MgCdZnTe3 (space group P3m1), (11-20) surface, 4.5 Å film
functional: PBE+D3
ionization potential (IP): 5.6 eV

Mo2AlC MAX phase (space group P63/mmc), neutral N interstitial, 32-atom cell, from the pure elements
functional: revTPSS
remark: doubtful: it includes the strain energy of another functional's geometry
ΔE_f: -0.9 eV

thenardite-type disilver sulfate(010) slab, 14.2 Å film
functional: SCAN
ionization potential (IP): 6.4 eV

GaInPAs (space group #24), Cd atom occupying an In lattice site (Cd_In), 25% Cd
functional: r2SCAN
calculated max. energy gap near E_F: 0.865 eV
calculated energy gap between occupied and unoccupied states: 0.000 eV

ScSbSe₂Te (space group #160), sheet, 1 layer
functional: PBE+D3(BJ)
average nearest-neighbour interatomic distance: 2.805 Å
thickness between the outermost atoms: 6.774 Å
a-axis length: 3.990 Å

Mo₃NbS₇Se (space group #156), neutral Nb on the Mo site (Nb_Mo) (site 2 of 3), 36-atom cell
functional: PBE+D3(BJ)
remark: doubtful
electronic DOS in a window of about ±0.4 eV centered on the Fermi energy: 0.281 states/eV per atom

GeAsSe, neutral Se on the Ge site (Se_Ge) (site 1 of 2) in a sheet, 24-atom cell
functional: HSE06@PBE
remark: doubtful
ionization potential (IP): 5.4 eV

LuNi₂B₂C (lutetium nickel borocarbide) (space group #139), (100) surface plane, 5.1 Å film
functional: PBEsol
work function φ: 4.0 eV

SnSi₄Ge₅ (space group #8), neutral Ge vacancy (V_Ge) (site 3 of 5), 30-atom cell, from the pure elements
functional: vdW-DF2
remark: doubtful: it includes the strain energy of another functional's geometry
ΔE_f: -0.4 eV

Pt (platinum) (space group #225)
functional: r2SCAN+D3(BJ)
bulk modulus B: 287 GPa
experiment: bulk modulus 279 GPa

Hf₃CN₂ (space group #164), neutral Hf vacancy (V_Hf) (next to 6 N), 24-atom cell
functional: optB88-vdW
electronic DOS in a window of about ±0.4 eV centered on the Fermi energy: 0.164 states/eV per atom

GaInN₂ (space group #156), O atom occupying a N lattice site (O_N) (next to 1 Ga and 3 In), under +1% of biaxial strain in the (0001) plane (on the ordered crystal's own axes), 1 in 18
functional: MACE-MPA-0+D3(BJ) (machine-learned potential)
substitution energy: -2.7 eV

Ge4Si3C (space group P3m1)
functional: PW91
remark: doubtful
electronic DOS in a window of about ±0.2 eV centered on the Fermi energy: 0.062 states/eV per atom

B₁₂AsP (space group #160), neutral As on the P site (As_P), 56-atom cell, from the pure elements
functional: r2SCAN+D3(BJ)
remark: doubtful: it includes the strain energy of another functional's geometry
ΔE_f: 0.8 eV

Al₅GaP₂As₄ (space group #8)
functional: PBE
a-axis length: 6.927 Å
length of lattice vector b: 12.00 Å
lattice parameter c: 6.929 Å

α-elemental tantalum(111) slab, 10.4 Å film
functional: spline MEAM (force field)
surface formation energy: 3.6 J/m2
experiment: Ta (Im-3m): mean surface energy 2.5 J/m² (solid-vapor, at the melting point)